Calculated properties

Compound & Space group & Case & Method & d$_{min}$(Re–Se), q = +3 [Å] & Rhenium displacement from the lattice site in the +3 charge state [Å] & d$_{min}$(Re–Se), q = +2 [Å] & Rhenium displacement from the lattice site in the +2 charge state [Å] & d$_{min}$(Re–Se), q = +1 [Å] & Rhenium displacement from the lattice site in the +1 charge state [Å] \\
\hline
zinc-blende ZnSe & F-43m & Re$_{\mathrm{Zn}}$ center & DD-RSH-CAM & 2.34 & 0.05 & 2.38 & 0.05 & 2.41 & 0.04 \\